First-principles data

low-density amorphous InGaZnO4 (4.75 g/cm³), In atom (bonded to 5 O; to 4 O without the defect; 3.30 Å from the defect) at an O vacancy (charge +2; the missing O was bonded to 1 In, 1 Ga and 1 Zn; nearest metals Zn at 2.3 Å, In at 3.3 Å, Ga at 3.3 Å and In at 3.6 Å); HSE06 on r2SCAN geometries (remark: such values missed their lab check, which had only other elements; a learned potential made the glass); quadrupole coupling C_Q of ¹¹⁵In -318 MHz